First-principles data

S/Ir(111) with 1.3 S atoms nm⁻² adsorbed on the originally clean surface, lateral cell area of 0.76 nm²
functional: r2SCAN+rVV10
remark: from a provisional projection
mean ICOHP of the intact back bonds to Ir before the modification (surface Ir bonded to 1 S of the added atoms): -1.53 eV
mean ICOHP of the intact back bonds to Ir after the modification (surface Ir bonded to 1 S of the added atoms): -1.37 eV

atomic N adlayer on Si-terminated C49-TiSi<sub>2</sub>(021) (a < c < b), simulation cell of 1.36 nm² in the surface plane
functional: rev-vdW-DF2
remark: the surface itself rearranges; lies above a mixture of thinner and denser layers in rev-vdW-DF2; may be far too high, as forms that rebuild the surface were set aside
work function (11.8 per nm²): 4.77 eV
mean Bader charge per adsorbate (11.8 per nm²): -2.01 e
work function (14.7 per nm²): 5.13 eV
mean Bader charge per adsorbate (14.7 per nm²): -1.98 e